DFT results

Ba<sub>2</sub>MgPtAu in P4/nmm, no. 129 | r2SCAN | colour CIELAB (L*): 73 | colour CIELAB (a*): -4 | colour CIELAB (b*): 3 | colour CIELAB (C*): 5
ScMgPdIn in F-43m, no. 216 | r2SCAN | colour CIELAB (L*): 68 | colour CIELAB (a*): 15 | colour CIELAB (b*): 8 | colour CIELAB (C*): 17
LaNi<sub>2</sub>GeP in P4/nmm, no. 129 | r2SCAN | colour CIELAB (L*): 72 | colour CIELAB (a*): -2 | colour CIELAB (b*): 5 | colour CIELAB (C*): 5
PdIn<sub>4</sub>Ga in I4<sub>1</sub>/amd, no. 141 | r2SCAN | colour CIELAB (L*): 90 | colour CIELAB (a*): 0.00 | colour CIELAB (b*): -2 | colour CIELAB (C*): 2
LiLuCu<sub>2</sub>As<sub>2</sub> in P-3m1, no. 164 | r2SCAN | colour CIELAB (L*): 73 | colour CIELAB (a*): 2 | colour CIELAB (b*): 0.00 | colour CIELAB (C*): 2
Mg<sub>9</sub>In<sub>4</sub> in I4/m, no. 87 | r2SCAN | colour CIELAB (L*): 94 | colour CIELAB (a*): -1 | colour CIELAB (b*): 1 | colour CIELAB (C*): 1
Ba<sub>2</sub>Ag<sub>2</sub>Al<sub>3</sub> in C2/m, no. 12 | r2SCAN | colour CIELAB (L*): 76 | colour CIELAB (a*): 4 | colour CIELAB (b*): 11 | colour CIELAB (C*): 12
Zr<sub>5</sub>Ru<sub>4</sub>Pd in P4/mmm, no. 123 | r2SCAN | colour CIELAB (L*): 75 | colour CIELAB (a*): 2 | colour CIELAB (b*): 3 | colour CIELAB (C*): 4
Cs3PbBi2 in Ibam | r2SCAN+rVV10 | colour CIELAB (L*): 67 | colour CIELAB (a*): -1 | colour CIELAB (b*): -2 | colour CIELAB (C*): 2
La<sub>2</sub>CuAl<sub>3</sub> in P6<sub>3</sub>/mmc, no. 194 | r2SCAN | colour CIELAB (L*): 84 | colour CIELAB (a*): -3 | colour CIELAB (b*): 2 | colour CIELAB (C*): 3
Fe<sub>3</sub>Pt<sub>4</sub>Ag in P4/mmm, no. 123 | r2SCAN | colour CIELAB (L*): 82 | colour CIELAB (a*): -1 | colour CIELAB (b*): 1 | colour CIELAB (C*): 1
VRh<sub>2</sub>Pd in P4/mmm, no. 123 | r2SCAN | colour CIELAB (L*): 88 | colour CIELAB (a*): -1 | colour CIELAB (b*): 0.00 | colour CIELAB (C*): 1
MoMn<sub>4</sub>Ir in F-43m, no. 216 | r2SCAN | colour CIELAB (L*): 83 | colour CIELAB (a*): 0.00 | colour CIELAB (b*): 2 | colour CIELAB (C*): 2
FeNiRuGe in F-43m, no. 216 | r2SCAN | colour CIELAB (L*): 79 | colour CIELAB (a*): -4 | colour CIELAB (b*): 2 | colour CIELAB (C*): 4
Ta<sub>3</sub>PdN in Cmcm, no. 63 | r2SCAN | colour CIELAB (L*): 79 | colour CIELAB (a*): -1 | colour CIELAB (b*): 1 | colour CIELAB (C*): 2
IrAgB in Fdd2, no. 43 | r2SCAN | colour CIELAB (L*): 75 | colour CIELAB (a*): 1 | colour CIELAB (b*): 1 | colour CIELAB (C*): 2
Zn<sub>3</sub>Ga<sub>3</sub>Al in P6<sub>3</sub>/m, no. 176 | r2SCAN | colour CIELAB (L*): 98 | colour CIELAB (a*): 0.00 | colour CIELAB (b*): 0.00 | colour CIELAB (C*): 0.00
YNi3As2 in P-3m1 | r2SCAN | colour CIELAB (L*): 70 | colour CIELAB (a*): 3 | colour CIELAB (b*): 2 | colour CIELAB (C*): 4
Cu<sub>2</sub>GaSnTe<sub>4</sub> in I-42m, no. 121 | r2SCAN+rVV10 | colour CIELAB (L*): 65 | colour CIELAB (a*): 1 | colour CIELAB (b*): 0.00 | colour CIELAB (C*): 1
ScTiCuZn in F-43m, no. 216 | r2SCAN | colour CIELAB (L*): 68 | colour CIELAB (a*): 14 | colour CIELAB (b*): 3 | colour CIELAB (C*): 14
Y6GaTe3Se2 in C2/m | r2SCAN+rVV10 | colour CIELAB (L*): 61 | colour CIELAB (a*): 0.00 | colour CIELAB (b*): 4 | colour CIELAB (C*): 4
Y<sub>2</sub>C in P-3m1, no. 164 | r2SCAN+rVV10 | colour CIELAB (L*): 63 | colour CIELAB (a*): -4 | colour CIELAB (b*): 2 | colour CIELAB (C*): 4
Pd4BiSe in Imma | r2SCAN | colour CIELAB (L*): 78 | colour CIELAB (a*): 3 | colour CIELAB (b*): 3 | colour CIELAB (C*): 4
Zr<sub>2</sub>Rh<sub>6</sub>B in Fm-3m, no. 225 | r2SCAN | colour CIELAB (L*): 76 | colour CIELAB (a*): 2 | colour CIELAB (b*): -5 | colour CIELAB (C*): 5
VFeAl in I4mm, no. 107 | r2SCAN | colour CIELAB (L*): 76 | colour CIELAB (a*): 1 | colour CIELAB (b*): -1 | colour CIELAB (C*): 2
LaPd<sub>2</sub>Cu<sub>3</sub> in P6/mmm, no. 191 | r2SCAN | colour CIELAB (L*): 80 | colour CIELAB (a*): 0.00 | colour CIELAB (b*): 3 | colour CIELAB (C*): 3
V2WFe in Pmma | r2SCAN | colour CIELAB (L*): 81 | colour CIELAB (a*): 2 | colour CIELAB (b*): 2 | colour CIELAB (C*): 3
TaVMo<sub>2</sub>B<sub>4</sub> in Amm2, no. 38 | r2SCAN | colour CIELAB (L*): 77 | colour CIELAB (a*): 1 | colour CIELAB (b*): 5 | colour CIELAB (C*): 5
La<sub>2</sub>Rh<sub>2</sub>Ag in Immm, no. 71 | r2SCAN | colour CIELAB (L*): 75 | colour CIELAB (a*): 2 | colour CIELAB (b*): 1 | colour CIELAB (C*): 2
Ca<sub>2</sub>AuGa<sub>4</sub>Al<sub>3</sub> in P-4m2, no. 115 | r2SCAN | colour CIELAB (L*): 80 | colour CIELAB (a*): 0.00 | colour CIELAB (b*): -6 | colour CIELAB (C*): 6
BaSi<sub>2</sub> in P6/mmm, no. 191 | r2SCAN | colour CIELAB (L*): 67 | colour CIELAB (a*): 21 | colour CIELAB (b*): 8 | colour CIELAB (C*): 23
Ti<sub>3</sub>MnRu<sub>2</sub> in P4/mmm, no. 123 | r2SCAN | colour CIELAB (L*): 79 | colour CIELAB (a*): 1 | colour CIELAB (b*): 1 | colour CIELAB (C*): 2